At the r2SCAN with semicore states level, an In atom (bonded to 5 O at 2.09 to 2.22 Å) in amorphous In-Zn-O with In:Zn = 2:1 (defect-free, quenched sample 7) (remark: such values missed their lab check, which had only other elements; a learned potential made the glass; the sign means little, as η is near 1) shows a C_Q (e²qQ/h) of ¹¹⁵In of 179 MHz.